With r2SCAN, we obtain for a Ga atom (bonded to 4 O at 1.81 to 1.88 Å) in a-In–Ga–Zn–O with cation ratio In:Ga:Zn = 1:4:1 (pristine, quenched model 8) (remark: such values missed their lab check; a learned potential made the glass) a ⁷¹Ga NMR quadrupolar coupling parameter C_Q of 16.5 MHz and an electric field gradient asymmetry parameter of 0.41.

With r2SCAN, we obtain for a Ga atom (bonded to 4 O; 3.80 Å from the defect) at interstitial H (charge -1; as a hydroxyl; nearest metals Zn at 2.5 Å, Ga at 2.5 Å, Zn at 2.6 Å, Zn at 2.7 Å and Zn at 3.0 Å) in amorphous gallium-zinc oxide (1:2 Ga:Zn) (remark: such values missed their lab check; a learned potential made the glass; metals trap two of the electrons, and in HSE06 such forms are almost never as stable as charge +1; includes a lasting rearrangement of the glass) a ⁷¹Ga NMR quadrupolar coupling parameter C_Q of 16.1 MHz and an electric field gradient asymmetry parameter of 0.57.

Calculations on a Ga atom (bonded to 4 O; 3.86 Å from the defect) at an O vacancy (charge +2; the missing O was bonded to 2 Ga and 1 Zn; nearest metals Zn at 2.2 Å, Ga at 2.9 Å, Ga at 3.4 Å, Ga at 3.4 Å and Zn at 3.4 Å) in amorphous gallium-zinc oxide (2:1 Ga:Zn) with r2SCAN (remark: such values missed their lab check; a learned potential made the glass; includes a lasting rearrangement of the glass) yield a ⁷¹Ga NMR quadrupolar coupling parameter C_Q of -22.5 MHz and an electric field gradient asymmetry parameter of 0.15.

Calculations on a Ga atom (bonded to 4 O at 1.84 to 1.90 Å) in amorphous indium-gallium oxide (1:2 In:Ga) (pristine, quenched model 7) with r2SCAN (remark: such values missed their lab check; a learned potential made the glass) yield a ⁷¹Ga NMR quadrupolar coupling parameter C_Q of -15.5 MHz and an electric field gradient asymmetry parameter of 0.60.

With r2SCAN, we obtain for a Ga atom (bonded to 4 O; 3.67 Å from the defect) at interstitial H (charge -1; as H on metal; nearest metals Ga at 1.5 Å, Ga at 2.6 Å, Ga at 2.7 Å, In at 2.8 Å and Ga at 3.1 Å) in amorphous In-Ga oxide (In:Ga = 1:5) (remark: such values missed their lab check; a learned potential made the glass; usually not the lowest form at this charge; includes a lasting rearrangement of the glass) a ⁷¹Ga NMR quadrupolar coupling parameter C_Q of 22.7 MHz and an electric field gradient asymmetry parameter of 0.55.

With r2SCAN, we obtain for a Ga atom (with a share of the trapped electrons; neighbours O at 1.93, 1.94 and 2.00 Å; nearest metal In at 2.66 Å; 2.24 Å from the defect) at an O vacancy holding one H (charge -1; as H on metal; the missing O was bonded to 2 In and 1 Ga; nearest metals In at 2.0 Å, Ga at 2.2 Å, In at 2.3 Å, In at 3.4 Å and Ga at 3.6 Å) in amorphous In-Ga-Zn oxide (In:Ga:Zn = 3:1:1) (remark: such values missed their lab check; a learned potential made the glass; metals trap two of the electrons, and in HSE06 such forms are almost never as stable as charge +1) a ⁷¹Ga NMR quadrupolar coupling parameter C_Q of 15.4 MHz and an electric field gradient asymmetry parameter of 0.28.

With LAK on r2SCAN geometries, we obtain for a Ga atom (bonded to 4 O; 3.40 Å from the defect) at an O vacancy holding one H (charge +1; as H on metal; the missing O was bonded to 3 Ga; nearest metals Ga at 1.9 Å, Ga at 2.2 Å, Ga at 2.6 Å, Ga at 2.7 Å and Ga at 2.9 Å) in amorphous form of Ga$_2$O$_3$ (remark: such values missed their lab check; a learned potential made the glass) a ⁷¹Ga NMR quadrupolar coupling parameter C_Q of 18.0 MHz.

With HSE06 on r2SCAN geometries, we obtain for a Ga atom (bonded to 5 O; 3.31 Å from the defect) at an O vacancy with one H 3.9 Å away (charge -1; as H on metal; the missing O was bonded to 2 Ga and 2 Zn; the metals nearest to the vacant site are Ga at 1.4 Å, Ga at 1.7 Å, Ga at 2.1 Å, Ga at 3.0 Å and Ga at 3.6 Å) in amorphous gallium-zinc oxide (5:1 Ga:Zn) (remark: such values missed their lab check; a learned potential made the glass; metals trap two of the electrons) a ⁷¹Ga NMR quadrupolar coupling parameter C_Q of -32.2 MHz.

Calculations on a Ga atom (bonded to 5 O at 1.89 to 2.19 Å) in a-In–Ga–Zn–O with cation ratio In:Ga:Zn = 2:3:1 (pristine, quenched model 5) with HSE06 on r2SCAN geometries (remark: such values missed their lab check; a learned potential made the glass) yield a ⁷¹Ga NMR quadrupolar coupling parameter C_Q of -7.7 MHz.

Calculations on a Ga atom (bonded to 3 O; to 4 O without the defect; 1.34 Å from the defect) at an O vacancy with one H 3.6 Å away (charge -1; as H on metal; the missing O was bonded to 1 In, 2 Ga and 1 Zn; the metals nearest to the vacant site are Ga at 1.3 Å, In at 1.7 Å, Zn at 2.7 Å, Ga at 3.1 Å and Zn at 3.3 Å) in a-In–Ga–Zn–O with cation ratio In:Ga:Zn = 2:1:3 with r2SCAN (remark: such values missed their lab check; a learned potential made the glass; metals trap two of the electrons, and in HSE06 such forms are almost never as stable as charge +1) yield a ⁷¹Ga NMR quadrupolar coupling parameter C_Q of 17.4 MHz and an electric field gradient asymmetry parameter of 0.85.

Calculations on a Ga atom (with a share of the trapped electrons; neighbours O at 1.86, 1.90 and 1.98 Å; nearest metal Ga at 2.43 Å; 1.47 Å from the defect) at an O vacancy (charge 0; the missing O was bonded to 2 Ga and 1 Zn; nearest metals Ga at 1.5 Å, Ga at 1.6 Å, Zn at 2.4 Å, Ga at 3.3 Å and Zn at 3.5 Å) in a-In–Ga–Zn–O with cation ratio In:Ga:Zn = 1:3:6 with HSE06 on r2SCAN geometries (remark: such values missed their lab check; a learned potential made the glass) yield a ⁷¹Ga NMR quadrupolar coupling parameter C_Q of -22.5 MHz and an electric field gradient asymmetry parameter of 0.74.

With r2SCAN, we obtain for a Ga atom (bonded to 4 O; 3.35 Å from the defect) at an O vacancy (charge +2; the missing O was bonded to 1 Ga and 3 Zn; nearest metals Ga at 2.2 Å, Zn at 2.7 Å, Zn at 2.8 Å, Zn at 2.8 Å and Zn at 3.1 Å) in amorphous gallium-zinc oxide (1:1 Ga:Zn) (remark: such values missed their lab check; a learned potential made the glass; includes a lasting rearrangement of the glass) a ⁷¹Ga NMR quadrupolar coupling parameter C_Q of 9.8 MHz and an electric field gradient asymmetry parameter of 0.74.

Calculations on a Ga atom (bonded to 4 O; 3.53 Å from the defect) at an O vacancy holding one H (charge -1; as H on metal; the missing O was bonded to 2 In and 2 Zn; nearest metals In at 1.7 Å, Zn at 1.9 Å, In at 2.1 Å, Zn at 2.4 Å and Ga at 3.4 Å) in a-InGaZnO$_4$ cooled at a rate of 3 × 10¹² K/s with r2SCAN (remark: such values missed their lab check; a learned potential made the glass; it may ionize in a larger cell; metals trap two of the electrons, and in HSE06 such forms are almost never as stable as charge +1; the sign means little, as η is near 1) yield a ⁷¹Ga NMR quadrupolar coupling parameter C_Q of -30.3 MHz and an electric field gradient asymmetry parameter of 0.96.

With r2SCAN, we obtain for a Ga atom (bonded to 4 O at 1.82 to 1.88 Å) (the higher in coupling of 2 such) in a-In–Ga–Zn–O with cation ratio In:Ga:Zn = 1:2:1 (pristine, quenched model 8) (remark: such values missed their lab check; a learned potential made the glass) a ⁷¹Ga NMR quadrupolar coupling parameter C_Q of 20.6 MHz and an electric field gradient asymmetry parameter of 0.02.

Calculations on a Ga atom (bonded to 5 O at 1.85 to 2.33 Å) in a-In–Ga–Zn–O with cation ratio In:Ga:Zn = 1:3:2 (pristine, quenched model 8) with r2SCAN (remark: such values missed their lab check; a learned potential made the glass) yield a ⁷¹Ga NMR quadrupolar coupling parameter C_Q of 10.5 MHz and an electric field gradient asymmetry parameter of 0.21.

Calculations on a Ga atom (bonded to 4 O and 1 H; to 4 O without the defect; 1.86 Å from the defect) at an O vacancy with one H 2.9 Å away (charge -1; as H on metal; the missing O was bonded to 2 Ga and 1 Zn; the metals nearest to the vacant site are In at 2.1 Å, In at 2.1 Å, Zn at 2.2 Å, Zn at 3.3 Å and Ga at 3.4 Å) in a-In–Ga–Zn–O with cation ratio In:Ga:Zn = 2:1:2 with HSE06 on r2SCAN geometries (remark: such values missed their lab check; a learned potential made the glass; it may ionize in a larger cell; metals trap two of the electrons, and in HSE06 such forms are almost never as stable as charge +1; includes a lasting rearrangement of the glass) yield a ⁷¹Ga NMR quadrupolar coupling parameter C_Q of -21.6 MHz.

Calculations on a Ga atom (bonded to 4 O; 3.35 Å from the defect) at interstitial H (charge -1; as H on metal; nearest metals Ga at 1.5 Å, Ga at 1.7 Å, Ga at 2.9 Å, In at 3.0 Å and In at 3.3 Å) in amorphous In-Ga oxide (In:Ga = 1:1) with r2SCAN (remark: such values missed their lab check; a learned potential made the glass; usually not the lowest form at this charge) yield a ⁷¹Ga NMR quadrupolar coupling parameter C_Q of -11.3 MHz and an electric field gradient asymmetry parameter of 0.55.

Calculations on a Ga atom (bonded to 4 O at 1.84 to 1.89 Å) in a-In–Ga–Zn–O with cation ratio In:Ga:Zn = 3:2:1 (pristine, quenched model 6) with HSE06 on r2SCAN geometries (remark: such values missed their lab check; a learned potential made the glass) yield a ⁷¹Ga NMR quadrupolar coupling parameter C_Q of -8.6 MHz.

With LAK on r2SCAN geometries, we obtain for a Ga atom (bonded to 5 O; 2.60 Å from the defect) at interstitial H (charge -1; as H on metal; nearest metals In at 1.8 Å, In at 2.3 Å, Ga at 2.4 Å, Ga at 2.6 Å and Ga at 2.9 Å) in amorphous In-Ga oxide (In:Ga = 3:1) (remark: such values missed their lab check; a learned potential made the glass; it may ionize in a larger cell; usually not the lowest form at this charge; the sign means little, as η is near 1) a ⁷¹Ga NMR quadrupolar coupling parameter C_Q of -21.5 MHz.

Calculations on a Ga atom (bonded to 4 O at 1.85 to 1.92 Å) in amorphous In-Ga-Zn oxide (In:Ga:Zn = 2:1:1) (defect-free, quenched sample 8) with r2SCAN (remark: such values missed their lab check; a learned potential made the glass) yield a ⁷¹Ga NMR quadrupolar coupling parameter C_Q of -16.3 MHz and an electric field gradient asymmetry parameter of 0.73.

Calculations on a Ga atom (bonded to 4 O; 3.47 Å from the defect) at an O vacancy (charge 0; the missing O was bonded to 2 In and 1 Ga; nearest metals Ga at 1.5 Å, In at 1.7 Å, In at 2.2 Å, Ga at 3.3 Å and Ga at 3.5 Å) in a-In–Ga–Zn–O with cation ratio In:Ga:Zn = 1:1:2 with r2SCAN (remark: such values missed their lab check; a learned potential made the glass) yield a ⁷¹Ga NMR quadrupolar coupling parameter C_Q of -10.3 MHz and an electric field gradient asymmetry parameter of 0.24.